Computed values

FeIn (space group Cmmm) by PBEsol -> magnetization M 1.0 Bohr magnetons per atom
Ta2FeCoNi4 (space group Cmmm) by rMS-RPBEl -> magnetization M 0.4 Bohr magnetons per atom
Mg5VO6 (space group C2/m) by r2SCAN -> magnetization M 0.2 Bohr magnetons per atom
L12 Fe3Pt (space group Pm-3m), -1.2% (110) biaxial strain by r2SCAN -> magnetization M 2.3 Bohr magnetons per atom [lab value: unstrained Fe3Pt (Cu3Au type, Pm-3m): saturation moment per atom = 2.24 μB (0 K, ordered state)]